[DFT (PBEsol)] Zn₄SnSiGe₂P₈ in Cm: mixing energy relative to Zn₂SiGeP₄ and Zn₂SnGeP₄ in the Pm structure = 2.262 meV/atom